First-principles data

According to rev-vdW-DF2//r²SCAN+rVV10, amorphous Al2O3 with 7.2 F per nm², with adsorbed HF (coverage 0.90 per nm², reacted: split into F (on Al) and H (on O), 1 F-H bond opened) (remark: not checked against measurements; one small patch, and a learned potential made the glass; the surface is metastable, as it has a lower form; other products may be lower) has a reactive adsorption energy relative to the gas-phase molecule (negative = exothermic) of -1.63 eV.

According to vdW-DF2, SiI4 on a (2×2)-O overlayer at hcp hollows on Ru(0001), θ_O = 1/4 ML (coverage 0.99 per nm², reacted: split into SiI (on O and Ru) and 3 × I (on Ru), 3 I-Si bonds opened) (remark: not checked against measurements; other products may be lower) has a reactive adsorption energy relative to the gas-phase molecule (negative = exothermic) of -4.02 eV.